Simulation summary

[MACE-MPA-0 (machine-learned potential)] Ba3ScZr2O9 (P-3m1), potassium at the barium position (site 2 of 2), on 1 of 6 sublattice sites: substitutional energy = 4.44 eV
[r2SCAN] Ga2Al2P3Sb (Pm), zinc at the gallium position (next to 3 P and 1 Sb), on 1 of 8 sublattice sites: lattice parameter a = 5.691 Å, cell parameter along the b axis = 3.914 Å, unit cell dimension c = 7.976 Å, ⟨d_NN⟩ (dopant site, 4-fold coordination) = 2.424 Å, ΔV_atom/V_atom = -0.387 %
[HSE06] Cs2NaTiBr6(110) surface (Fm-3m), thickness t = 7.7 Å: theoretical band gap E_g = 2.71 eV
[PET-OMAD-S (machine-learned potential)] ZrTaIr2(110) surface (P4/mmm), thickness t = 8.4 Å: surface energy = 2.40 J/m^2
[PET-OMat-S (machine-learned potential)] Ag9Cu3Sn4 (Pm), neutral silver vacancy (site 2 of 9), relative to the pure elements, supercell of 32 atoms: formation enthalpy = 0.30 eV
[r2SCAN] GdCuOSe(100) surface (P4/nmm), thickness t = 5.8 Å: magnetic moment per atom = 1.75 μB/atom
[SOGGA] Pd5Ge (C2/m) (remark: doubtful: it includes the strain energy of another functional's geometry): E_form = -0.34 eV per atom
[r²SCAN+D3(BJ)-ATM] SrIn2P2(11-20) surface (R-3m), thickness t = 4.1 Å: ionisation energy = 3.88 eV
[PBEsol] Y6RhZn (C2/m), neutral zinc vacancy, 32 atoms/cell: density of states within about 0.4 eV of the Fermi energy = 1.216 states/eV per atom
[PBEsol] CdIrSn2 (Cmcm): E_form = -0.19 eV per atom
[HSE06] La3GeS2 (P-3m1): theoretical band gap E_g = 0.00 eV
[PBEsol] Cs2Rb2OBr2 (I4/mmm), chlorine at the oxygen position, on 1 of 5 sublattice sites: substitutional energy = 0.04 eV
[PBEsol] nickel (Ni) (R-3m): density of states within about 0.2 eV of the Fermi energy = 1.772 states/eV per atom, mean Fermi speed = 2.189 10⁵ m/s, spin polarization P close to the Fermi level = -80.59 %, maximum spin magnetic moment on a single atom = 0.665 μ_B [measured: Ni (fcc, Fm-3m): ordered moment = 0.6 μB (for Ni, 0 K, neutron diffraction)]
[vdW-DF-cx] ZrIrAs(100) surface (Imm2), thickness t = 8.3 Å: density of states within about 0.2 eV of the Fermi energy = 0.489 states/eV per atom
[PET-MAD-S 1.6+D3(BJ) (machine-learned potential)] Ga6P5As (P31m): volume per atom = 20.3 Å^3/atom
[mBEEF] ScZnIn2 (Cmcm), (001) surface, 7.4 Å film (remark: doubtful): density of states within about 0.2 eV of the Fermi energy = 0.630 states/eV per atom